{"compound": "hexagonal Al2CO (11-20) surface", "space_group": "P-6m2, no. 187", "system": "5.2 Å film", "method": "r²SCAN+rVV10", "electron affinity [eV]": 2.9}